Computed values

Compound	Symmetry	Case	Functional	Remark	Result
bixbyite In2O3	-	interstitial Na diffusion, 1+ charge state	CCSD(T) embedded in RPA+	this method missed its lab check	migration barrier in all three dimensions 1.19 eV
HfZrO4	Pc	La on Zr's site next to Ta on Hf's site, an ordered alloy	PBE0	the host may rearrange around La_Zr–Ta_Hf(+2); the host may rearrange around La_Zr(+1)	pairing energy (La_Zr• + Ta_Hf• -> (La_Zr-Ta_Hf)••, isolated defects minus complex) 0.05 eV
Lu2Sn2O7	Fd-3m, #227	substitutional F impurity at the O site (F_O), site 48f at 0.41 0.12 0.12	HSE	-	(1−/1+) transition level above the valence band 3.87 eV; (1−/1+) transition level below the conduction band 0.55 eV
AgCdInSe3	Cm, #8	substitutional N impurity at the Se site (N_Se), site 2a at 0.17 0 0.9	HSE	-	acceptor ionization energy (1−/0) 0.04 eV; (1−/0) acceptor level below the conduction band 0.70 eV
CaCN2(01-12)	R-3m, #166	terminated by N over CaC, from the bulk band edges	HSE	-	electron affinity (EA) 0.62 eV
As2Se2S	C2/m	arsenic-site samarium, 4i site, fractional coordinates 0.29, 0, 0.87, growth regime where this defect forms most readily	r2SCAN+rVV10 with HSE06 band edges	further charges may be stable	formation energy (charge 0, Fermi level at VBM) 0.66 eV; formation energy (charge -2, Fermi level at VBM) 2.27 eV
Sr3B2S6(10-1)	C2/c, #15	terminated by S over Sr, from the bulk band edges	HSE	-	IP 5.31 eV
Sr2CoTaO6	Fm-3m, #225	Co on the Ta site (Co_Ta)	r2SCAN with HSE06 band edges	further charges may be stable	emission linewidth at 300 K for hole capture by the -2 charge state 0.33 eV